Calculated properties

Within DFT-r2SCAN, Cu<sub>2</sub>HfSeS<sub>2</sub> (space group C2/m, no. 12) is found to have a gap slope with pressure of -58.7 meV/GPa, a calculated gap slope with log volume of 2.69 eV, a calculated least direct gap slope with log volume of 0.54 eV and a hydrostatic bulk modulus of 45.9 GPa. Within DFT-r2SCAN, La<sub>4</sub>Ga<sub>3</sub> (space group R-3, no. 148) is found to have a states at the Fermi level of 0.98 per eV per atom.